First-principles data

Within r2SCAN meta-GGA, Co3PdAl4 (P4/mmm, No. 123) is found to have a states at the Fermi level per eV per atom of its element (Co 3d) of 0.39, a states at the Fermi level per eV per atom of its element (Pd 4d) of 0.24 and a states at the Fermi level per eV per atom of its element (Al 3p) of 0.16.
CsUO3F (P2_1/m, No. 11) was studied in r2SCAN meta-GGA, where its electron density of states mass equals 26 m_e, its effective density of conduction states at 300 K equals 3.3e+21 per cm³, its distance to the next conduction band equals 0.00 eV, its hole mass equals 6.4 m_e, its hole density of states mass equals 7.0 m_e and its effective density of valence states at 300 K equals 4.7e+20 per cm³.